When neutral Zr_Mg in Mg₃Hf₃Zr [P6₃/m, hexagonal] (28-atom cell, μi = μi(pure element)) is calculated with PBEsol, the formation energy E_f is -0.1 eV.

We ran HSEsol+SOC on OsRuP₄ [P2/m, monoclinic] and found that its conduction-band effective mass is 0.68 m₀.

We ran PBEsol on a neutral O vacancy (site 2 of 4) in Na2MnSiO4 [Pc] (32-atom cell, from the pure elements) and found that its formation energy E_f is 5.3 eV.

When FePtNi [C2] is calculated with PBEsol, the electronic density of states near the Fermi level (within about 0.2 eV) is 0.797 states/eV per atom, the spin polarization near EF is -44.66 %, the G_VRH is 88.78 GPa, the E_Hill is 236.1 GPa, the largest single-site spin moment (m_max) is 2.902 μ_B and the isotropic Poisson ratio (VRH) is 0.330.

We ran TPSSh on neutral Oᵢ in AgHS [C2/m, monoclinic] (simulation box of 24 atoms) and found that its calculated max. energy gap near EF is 1.499 eV and its calculated HOMO-LUMO gap is 1.499 eV.

We ran r2SCAN on Hf₃Pt₂Ag₃ [P6̄2m, hexagonal] and found that its volumetric mass density is 13.72 g cm⁻³, its nearest-neighbor distance averaged over all atoms is 2.780 Å, its cell parameter a is 7.253 Å, its c is 3.319 Å and its mean interatomic distance between hafnium and its 12 nearest neighbouring atoms is 3.012 Å.

When the (010) surface of RuCo₅Al₆ [Cmmm, orthorhombic] (18.1 Å slab) is calculated with r2SCAN, the surface energy is 2.6 J/m^2.

When neutral Hᵢ in Y₂Rh₅P₂ [P4/mmm, tetragonal] (36-atom cell, μi = μi(pure element)) is calculated with LDA (remark: doubtful: it includes the strain energy of another functional's geometry), the formation energy E_f is -0.7 eV.

We ran HSEsol on the (010) surface of CaAuBiSe₃ [P2₁/m, monoclinic] (4.0 Å slab) and found that its calculated direct band gap is 2.040 eV.

When the (100) surface of Pb3SSeTe [C2/m] (6.5 Å film) is calculated with HSE06, the calculated direct band gap is 0.817 eV.

We ran PBEsol on MgCu₂SbS₄ [I4̄2m, tetragonal] and found that its electronic density of states near the Fermi level (within about 0.4 eV) is 0.319 states/eV per atom.

When CuAu₅ [P2/m, monoclinic] is calculated with r2SCAN, the electronic density of states near the Fermi level (within about 0.4 eV) is 0.281 states/eV per atom.